K2CdZnSb2 in P-6m2; PET-MAD-S 1.6 (machine-learned potential) (remark: without LO-TO splitting); ω_max(Γ) 192 cm-1
CuNi2O4 in Fd-3m, +0.8% biaxial strain in the (001) plane; DFT-PBEsol; max. atomic spin moment ms 0.247 μ_B; E_strained − E_unstrained 0.356 meV/atom
MgZnO2 in P-4m2; DFT-PBE; electron effective mass 0.27 m_e
ZrSn2S6 in C2/m; r²SCAN+D3(BJ); lattice parameter a 19.13 Å; lattice constant b 3.657 Å; cell length c 5.925 Å; volumetric mass density 4.175 g/cm³; average nearest-neighbour interatomic distance 2.559 Å; angle between the a and c axes of the conventional cell 91.13 °
zirconium ditelluride in P-3m1; PBE+D3(BJ); lattice parameter a 3.876 Å; cell length c 6.541 Å; volumetric mass density 6.762 g/cm³; average nearest-neighbour interatomic distance 2.887 Å; d_min(Zr–any atom) 2.887 Å; vs measured: a = 3.95, c = 6.63 Å (octahedral coordination), density 6.38 g/cm³
titanium orthosilicate in F-43m; SevenNet-0 (machine-learned potential); polycrystalline longitudinal sound velocity 9.002 km/s; aggregate shear-wave velocity VS 3.631 km/s; Debye temperature from elastic wave velocities 444.6 K
SnPtSe4 in P-3m1; rVV10; lattice parameter a 3.883 Å; cell length c 11.14 Å; volumetric mass density 7.187 g/cm³; average nearest-neighbour interatomic distance 2.679 Å; minimum first-shell coordination distance d_min of Sn 2.774 Å; longest Sn–neighbour distance in the first coordination sphere 2.774 Å
Co2Pt2PdNi in C2/m; SevenNet-0 (machine-learned potential); Voigt–Reuss–Hill shear modulus 69.16 GPa; modulus of elasticity (Hill average) 187.1 GPa
In3GaTe2Se2 in P3m1, +1% uniaxial strain along [1-100]; r²SCAN+D3(BJ); theoretical band-gap energy 0.59 eV
CrB-type CuZr; DFT-r2SCAN; density of states within about 0.2 eV of the Fermi energy 0.893 states/eV per atom; structural energy difference relative to the Cm form 9.55 meV/atom
ScNbO4 in P-4m2; DFT-r2SCAN (remark: doubtful); electron effective mass 0.68 m_e
cubic cesium germanium tribromide; DFT-r2SCAN; theoretical band-gap energy 0.75 eV